orthorhombic ZnGeN2, +1% equibiaxial strain in (001) by PBE → energy relative to the unstrained cell 2.353 meV/atom, mean in-plane stress, positive in tension 3.576 GPa
Zn3SeTe2 [P3m1] by Stillinger-Weber (force field) → bulk modulus 67 GPa